Computed values

- amorphous In-Ga mixed oxide with a molar In-to-Ga ratio of 1:5, O atom (neighbours Ga at 1.83 Å (which has 3 O), Ga at 1.84 Å (4 O), In at 2.16 Å (5 O); 3.55 Å from the defect) at an O vacancy holding one H (charge 0; as H on metal; the missing O was bonded to 3 Ga; nearest metals Ga at 1.8 Å, Ga at 2.0 Å, Ga at 2.7 Å, Ga at 3.1 Å and Ga at 3.4 Å): r²SCAN (remark: a learned potential made the glass; this form is never the stable one in HSE06) net s spin on the atom (in its PAW sphere) 0.009 electrons, net p spin on the atom (in its PAW sphere) 0.059 electrons